bixbyite indium oxide (Ia-3, #206), F replacing O next to Mg replacing In, charge +1, spin 1/2, on the In site with 6 O at a mean 2.18 Å, about C1 symmetry, nucleus: In with 5 O at 2.08 to 2.19 Å, 2.57 Å from the atom with the most spin | r2SCAN on HSE06 geometries | NQCC of ¹¹⁵In 125 MHz | net unpaired spin inside the atomic Voronoi polyhedron -0.006 electrons
isolated O⁰–Cs⁰ atom pair, head-on approach along the lowest potential curve found, at the stated c.m. energy | scalar-relativistic PBE0 (remark: not checked against measurements) | r_min at 1000 eV 0.4766 Å | r_min at 3000 eV 0.3106 Å
hydrolysis of Si(OH)3–OSi(OH)3 (a cluster mimicking SiO2) at the Si–O bond promoted by H3PO4(aq), 3 additional explicit water molecules, 1 M etchant, associative mechanism | LC-ωPBE-D3(BJ)/SMD//B3LYP-D4 (remark: this method missed its lab check; a structure keeps a stray imaginary mode) | second-intermediate free energy referenced to the free reactants (adduct, 25 °C) 75.8 kJ/mol
elementary step CH2C(C)CH* + O* → CH2C(C)C* + OH* on Ru(10-15) | harmonic transition-state theory on rev-vdW-DF2 (remark: this method missed its lab check on barriers) | base-10 logarithm of the per-site forward rate constant in s⁻¹ at 200 °C and unit coverages -1.5 | base-10 logarithm of the per-site forward rate constant in s⁻¹ at 300 °C and unit coverages 1.1 | base-10 logarithm of the per-site forward rate constant in s⁻¹ at 400 °C and unit coverages 2.9 | log10 of the reverse rate constant in s⁻¹ at 300 °C, per site at unit coverages 2.8
amorphous multicomponent oxide with In, Ga and Zn cations in a mole ratio of 1:3:6, In atom (neighbours O at 2.09, 2.12, 2.16, 2.24 and 2.27 Å; nearest metal Ga at 2.87 Å; 3.78 Å from the defect) at an O vacancy (charge +1; the missing O was bonded to 2 Ga and 1 Zn; nearest metals Ga at 1.7 Å, Ga at 1.7 Å, Zn at 2.0 Å, Zn at 3.1 Å and Zn at 3.5 Å) | LAK on r2SCAN geometries (remark: a learned potential made the glass; this form is never the stable one in HSE06) | s contribution to the local spin moment in the PAW sphere 0.004 electrons | p contribution to the atom's net spin in its projector augmented-wave (PAW) sphere 0.002 electrons | d-projected spin population within the atomic PAW sphere 0.000 electrons
a free-standing (-111) film of 5 cation layers cut from monoclinic (P21/c) Hf0.5Zr0.5O2, Hf and Zr in alternate planes, at -3% biaxial strain, bare | one-shot HSE06 on r2SCAN+rVV10 orbitals and geometries (remark: this method missed its lab check; the k-mesh can miss a band edge) | IP (bulk VBM, higher-vacuum-level side) 8.32 eV | depth of the bulk valence band maximum below the lower of the two surface vacuum levels 8.24 eV
dissociative (e,2e) reaction of gas-phase OsOCl2 leading to neutral OsOCl and the Cl⁺ ion | r2SCAN-D4//ωB97X-D3(BJ) (remark: not checked against measurements; includes a large, rough spin-orbit shift) | thermodynamic threshold (T = 0 K) 16.86 eV
SiMe3(OMe) adsorbed on bare Si(100), with buckled dimers (p(2×2)), associative (non-dissociative) adsorption at 0.85 nm⁻² | CCSD(T)-corrected RPA+rSE//r2SCAN+rVV10 (remark: not checked against measurements; at best metastable, as a reacted form is lower in r2SCAN+rVV10) | adsorption energy E_ads (negative = exothermic) -1.37 eV
subsurface interstitial H under the W(110) surface, the most weakly bound atom of an adsorbed layer of 15.8 H atoms/nm² (9 per cell), with the others left on the surface, most stable site up to 2.15 Å deep | rev-vdW-DF2 (remark: metastable, as a structure with another adatom moved lies lower) | H z-coordinate relative to the top atoms of the clean slab (positive towards vacuum) -0.33 Å | nearest-neighbor H–W distance 1.85 Å | H-to-nearest-H distance 2.11 Å | distance from H to its nearest H neighbor in the adlayer 2.11 Å | partial charge on H from Bader analysis -0.49 e
gas-phase dissociative electron attachment e⁻ + IrCp(CO)(NMe3) → IrCp(CO)⁻ + NMe3 | ωB97M-V//ωB97X-D3(BJ) (remark: not checked against measurements) | thermodynamic threshold (T = 0 K) 0.21 eV
unsupported 8-cation-layer HfO2 (110) slab cleaved from the monoclinic P21/c phase, with 1 adsorbed H2O per face in a 38 Å² surface unit cell | r2SCAN+rVV10 (remark: not checked against measurements) | average bond length of 3-fold coordinated surface O 2.09 Å | average Bader charge of 3-fold coordinated surface O -1.30 e | average bond length d_avg between surface OH and its 1 coordinating cation 2.04 Å | average net charge from Bader analysis of surface OH coordinated to 1 metal center -0.68 e | average bond length d_avg between surface OH and its 2 coordinating cations 2.12 Å | average q_Bader of surface OH bound to 2 cations -0.67 e
fully strained (unrelaxed in-plane) epitaxial Pt layer on Ir(100) | rev-vdW-DF2 (remark: the same calculation in r2SCAN+rVV10 missed its lab check on wetting) | energy per atom to add ML 1, referenced to strain-free bulk metal (negative if wetting) -0.50 eV | layer-resolved formation energy per atom, ML 2, relative to unstrained bulk metal 0.03 eV | layer-resolved formation energy per atom, ML 3, relative to unstrained bulk metal 0.07 eV | change in surface energy on adding the first monolayer, relative to the bulk metal -1.09 J m⁻² | energy of the substrate-capped first monolayer relative to the uncapped overlayer, per film atom 0.79 eV